Computed values

According to r²SCAN, monoclinic Y2Hf2N3 in C2/m has a ρ_calc of 9.04 g cm⁻³, an energy relative to competing phases of 43 meV atom⁻¹, a cohesive energy of the solid of 6.75 eV/atom and a density of states at the Fermi energy of 0.29 per eV per atom. At the r2SCAN+U level, monoclinic Cd2CoTeO6 in P21/c shows an incompressibility of 161 GPa. At the HSE06 level, monoclinic La24Ti11GeO60 in Pm shows a theoretical band gap E_g of 5.12 eV. According to r2SCAN+U, the (100) surface of CaMnO3 in Pnma (remark: with the H2O split) has a ΔE_ads(H2O) at a metal/metalloid cation site of -2.01 eV. At the r2SCAN+rVV10 level, monoclinic KCuTe2 in P21/c shows a formation energy per atom of -0.50 eV/atom. At the r²SCAN level, Mg2IrGe2 in C2/m shows a mean atomic volume of 17.9 Å3/atom. According to r²SCAN, tetragonal CaZn2AlSi in I4mm has a magnetization M of 0.00 μB/atom. At the r²SCAN level, a cubic Tb3AlC(310) slab in Pm-3m shows a WF of 3.00 eV. According to r²SCAN, a dilute Si impurity in monoclinic Fe3Ir2 in C2/m has a ΔH_sol(Si) of -0.83 eV, an enthalpy of solution of Si at saturation of 0.46 eV and a Si impurity relaxation volume Ω_rel of -0.1 Å³. At the r²SCAN level, Ti3Co2 in P4/mmm shows a formation energy per atom of -0.31 eV/atom. At the r²SCAN level, Hf4MnZn3 in P4/mmm shows a theoretical band gap E_g of 0.00 eV. At the r²SCAN level, orthorhombic Zr3Ni4Si4 in Immm shows a theoretical band gap E_g of 0.00 eV. According to r2SCAN+U, tetragonal MnTi2O4 in I41/a has an incompressibility of 163 GPa. At the r²SCAN level, a tetragonal Co8Ir(211) slab in I4/mmm shows a WF of 4.68 eV. According to a learned potential, on slabs that it relaxed and DFT didn't, monoclinic Mn2Cr3O12 in P21/c has a ⟨γ⟩_Wulff (MLIP-relaxed slabs, not DFT-relaxed) of 0.43 J m-2, a fractional contribution of the dominant facet family to the Wulff surface area, using MLFF-relaxed rather than DFT-relaxed slabs of 31 %, an equilibrium crystal shape (ECS) flatness (slabs relaxed by ML potential, not DFT) of 1.16, a Wulff shape elongation (MLIP-relaxed slabs, no DFT relaxation) of 1.27 and a sphericity of the equilibrium crystal shape from slabs relaxed with a machine-learning potential rather than DFT of 0.87. At the r²SCAN level, an orthorhombic TiFe2Co5(201) slab in Pbam shows a WF of 4.52 eV.